{"compound": "PbMgSSe", "space_group": "P-6m2", "method": "B1WC", "calculated direct gap Eg,dir [eV]": 1.634}
{"compound": "MoCa2O5", "space_group": "C2", "system": "at a pressure of 9 GPa", "method": "AK13", "calculated direct gap Eg,dir [eV]": 3.468}